Computed values

CdIn2GeP4 (I-42m)
functional: HSE06 with spin-orbit coupling where it matters, at 300 K
density of states effective mass for electrons mde with the HSE06 hybrid functional: 0.10 m₀

layered hexagonal MgMoN2
functional: HSE06 with spin-orbit coupling where it matters, at 300 K
density of states effective mass for electrons mde with the HSE06 hybrid functional: 3.24 m₀

InAsS4 (I-4)
functional: HSE06 with spin-orbit coupling where it matters, at 300 K
density of states effective mass for electrons mde with the HSE06 hybrid functional: 0.82 m₀

InSnBr3 (R3c)
functional: HSE06 with spin-orbit coupling where it matters, at 300 K
density of states effective mass for electrons mde with the HSE06 hybrid functional: 2.51 m₀

GaAlTe2 (P-6m2)
functional: HSE06 with spin-orbit coupling where it matters, at 300 K
density of states effective mass for electrons mde with the HSE06 hybrid functional: 1.03 m₀

CuZnGaSe3 (Cm)
functional: HSE06 with spin-orbit coupling where it matters, at 300 K
density of states effective mass for electrons mde with the HSE06 hybrid functional: 0.12 m₀

MgZn3O4 (Pmn2_1), carriers: both
functional: HSE06 with spin-orbit coupling where it matters, at 300 K
density of states effective mass for electrons mde with the HSE06 hybrid functional: 0.29 m₀
HSE06 density-of-states hole mass mdh: 3.45 m₀

chalcopyrite zinc germanium diphosphide (I-42d)
functional: HSE06 with spin-orbit coupling where it matters, at 300 K
density of states effective mass for electrons mde with the HSE06 hybrid functional: 1.00 m₀

Bi3B5O12 (Pnma)
functional: HSE06 with spin-orbit coupling where it matters, at 300 K
density of states effective mass for electrons mde with the HSE06 hybrid functional: 3.61 m₀

NdZnSbO (P4/nmm)
functional: HSE06 with spin-orbit coupling where it matters, at 300 K
remark: without spin-orbit coupling
density of states effective mass for electrons mde with the HSE06 hybrid functional: 0.29 m₀

copper zinc tin sulphide (I-42m)
functional: HSE06 with spin-orbit coupling where it matters, at 300 K
density of states effective mass for electrons mde with the HSE06 hybrid functional: 0.18 m₀

SrZn2O3 (Immm), carriers: electrons
functional: HSE06 with spin-orbit coupling where it matters, at 300 K
density of states effective mass for electrons mde with the HSE06 hybrid functional: 0.31 m₀